Calculated properties

boron nitride (BN), recoiling B atom, hexagonal BN structure, bonded to 3 N, 192-atom cell at 0 K, at r2SCAN+rVV10's lattice, kicked about 3° off [0001], 88° from pointing at a bonded neighbour, on a line that passes 0.2 Å from the N atom 3.2 Å ahead
functional: r2SCAN molecular dynamics
remark: not checked against measurements; from the kinematics of one head-on collision with a free atom
threshold Xe ion energy for any lasting displacement damage: 133 eV
threshold electron energy for any lasting knock-on damage: 159 keV